Calculated properties

CaTiO<sub>3</sub> (Pm-3m, cubic), on the lattice of PbTiO3
functional: r2SCAN
calculated E<sub>gap</sub>: 2.20 eV
observed: unstrained CaTiO3 (perovskite): band gap = 3.5 eV (approximate value)

W<sub>2</sub>MoS<sub>5</sub>Se, atomically thin sheet, -0.5% uniaxial strain along a shortest lattice vector
functional: Stillinger-Weber (force field)
energy difference ΔE with respect to the unstrained lattice: 0.253 meV/atom
uniaxial stress as force per unit width (positive for tension): -0.568 N/m

GeSe, atomically thin sheet
functional: PBE
remark: doubtful
VBM depth below vacuum: 6.06 eV

TiCoGa<sub>5</sub> (P4/mmm, tetragonal), at 12 GPa
functional: PBE
V/N: 14.2 Å^3/atom

ordered Mg<sub>0.25</sub>Cd<sub>0.25</sub>Zn<sub>0.5</sub>O (C2, monoclinic), C2 order
functional: mBJ
reciprocal of the direction-averaged inverse hole effective mass: 1.374 m_0

ordered Cd<sub>0.375</sub>Zn<sub>0.625</sub>O (Pm, monoclinic)
functional: PBE
unit-cell edge length a: 8.092 Å
b lattice parameter: 3.388 Å
unit-cell parameter c: 8.145 Å
theoretical density: 5.917 g/cm³
mean NN distance: 2.034 Å
angle β between the conventional lattice vectors a and c: 95.55 °

Co<sub>2</sub>CuAl<sub>2</sub> (I4/mmm, tetragonal)
functional: PBE
formation energy per atom: -0.26 eV per atom

cubic perovskite KMgF3 (Pm-3m)
functional: PBE
remark: without LO-TO splitting
top zone-centre optical mode: 429 cm-1
observed: highest zone-centre phonon = 498 cm⁻¹ (cubic perovskite, highest of three infrared-active f1u modes, infrared absorption)

Al<sub>2</sub>Ni (Fm-3m, cubic)
functional: optB86b-vdW
C<sub>44</sub>: 51.85 GPa
VRH Poisson's ratio: 0.300
polycrystalline longitudinal elastic wave velocity v<sub>l</sub>: 6.712 km/s
transverse sound velocity v<sub>t</sub> of the polycrystalline aggregate: 3.589 km/s
θ<sub>D</sub> from the mean sound velocity: 483.0 K

Ru<sub>5</sub>Pt (P-6m2, hexagonal), +1.5% biaxial strain in the (0001) plane, other dimensions held
functional: PBE
density of states within about 0.2 eV of the Fermi energy: 1.004 states/eV per atom
energy difference ΔE with respect to the unstrained lattice: 13.26 meV/atom
average in-plane stress (tensile positive): 9.709 GPa

ordered Hf<sub>0.5</sub>Zr<sub>0.5</sub>Si (P4/mmm, tetragonal)
functional: PBE
density of states within about 0.2 eV of the Fermi energy: 0.244 states/eV per atom
average electron speed at the Fermi level: 3.850 10⁵ m/s
G<sub>VRH</sub>: 46.02 GPa
Young's modulus E in the Hill approximation: 122.1 GPa
C<sub>11</sub>: 178.4 GPa
C<sub>12</sub>: 135.8 GPa

Mn<sub>3</sub>RuSi<sub>4</sub> (R3, rhombohedral), at 4 GPa
functional: SevenNet-0 (machine-learned potential)
V/N: 11.6 Å^3/atom

ZnBi<sub>2</sub>O<sub>6</sub> (Pmn2<sub>1</sub>, orthorhombic), +1.2% uniaxial strain along [010]
functional: PBE
unit-cell edge length a: 7.980 Å
b lattice parameter: 5.918 Å
unit-cell parameter c: 5.386 Å
theoretical density: 7.564 g/cm³
mean NN distance: 2.104 Å
shortest Bi–X distance (X in the first shell): 2.114 Å

ordered GaSb<sub>0.75</sub>As<sub>0.25</sub> (P-43m, cubic)
functional: PBE+D3(BJ)
density of states within about 0.2 eV of the Fermi energy: 0.020 states/eV per atom

MnI<sub>2</sub> (C2/m, monoclinic)
functional: r2SCAN+rVV10
V/N: 33.4 Å^3/atom

Cr3Pd3C (I-42d)
functional: PBE
formation energy per atom: 0.14 eV per atom

HfNb2SnO8 (P-4m2)
functional: MACE-MPA-0 (machine-learned potential)
lowest zone-center optical phonon frequency (negative if imaginary): -100.7 cm-1

ordered PdNi<sub>3</sub>Ge<sub>3.5</sub>Si<sub>0.5</sub> (Pm, monoclinic)
functional: SevenNet-0 (machine-learned potential)
remark: without LO-TO splitting
top zone-centre optical mode: 349 cm-1

LaTiAl<sub>2</sub>O<sub>6</sub> (I-42m, tetragonal), at 1.5 GPa
functional: SCAN
magnetic moment: 0.10 μB per atom

FeTaTe<sub>4</sub> (P2/m, monoclinic)
functional: rev-vdW-DF2
magnetic moment: 0.10 μB per atom

CuGaO2 (P3m1)
functional: PBEsol
formation energy per atom: -1.10 eV per atom

WO3 (P4/nmm), -1.5% biaxial strain in the (100) plane
functional: PBE+SOC
remark: doubtful
reciprocal of the direction-averaged inverse hole effective mass: 1.688 m_0

Sr<sub>2</sub>VOF<sub>6</sub> (Cc, monoclinic)
functional: PBE+U
maximum site-projected spin moment: 1.030 Bohr magnetons

Ge<sub>2</sub>SiN<sub>4</sub> (P2<sub>1</sub>/m, monoclinic), +3% biaxial strain in the (001) plane
functional: PBE
reciprocal of the direction-averaged inverse hole effective mass: 1.261 m_0
average in-plane stress (tensile positive): 10.22 GPa

V<sub>9</sub>Co<sub>4</sub>NiSi<sub>8</sub> (Immm, orthorhombic)
functional: PBE
formation energy per atom: -0.51 eV per atom

ordered Cd<sub>0.5</sub>Zn<sub>0.5</sub>S (P3m1, trigonal), +2.4% biaxial strain in the (0001) plane, other dimensions held
functional: HSE06
calculated minimum direct band gap: 2.352 eV

PtAuCuAl (Pmmm, orthorhombic), at 9 GPa
functional: PBEsol
density of states within about 0.2 eV of the Fermi energy: 0.352 states/eV per atom

W3GeSi5 (Imm2)
functional: PBE
unit-cell edge length a: 3.249 Å
b lattice parameter: 9.758 Å
unit-cell parameter c: 7.931 Å
theoretical density: 10.10 g/cm³
mean NN distance: 2.604 Å
shortest Ge–X distance (X in the first shell): 2.650 Å

full-Heusler NbFe2Al (Fm-3m)
functional: r2SCAN
G<sub>VRH</sub>: 144.1 GPa
Young's modulus E in the Hill approximation: 357.4 GPa
C<sub>11</sub>: 425.2 GPa
C<sub>12</sub>: 131.4 GPa
C<sub>44</sub>: 142.2 GPa

β-Sn3N4 (P63/m)
functional: LDA
reciprocal of the direction-averaged inverse hole effective mass: 3.504 m_0
G<sub>VRH</sub>: 43.77 GPa
Young's modulus E in the Hill approximation: 118.1 GPa
C<sub>11</sub>: 178.5 GPa
C<sub>12</sub>: 120.2 GPa
C<sub>13</sub>: 71.59 GPa
observed: Sn3N4 (γ, spinel, Fd-3m): shear modulus = 64 GPa (nanoindentation)

Ga<sub>5</sub>InN<sub>6</sub> (C2/m, monoclinic)
functional: PET-OMat-S (machine-learned potential)
formation energy per atom: 0.04 eV per atom

MgAl<sub>2</sub>H<sub>8</sub>, atomically thin sheet, +1% biaxial strain in its plane
functional: LAK
electron affinity (EA): 2.86 eV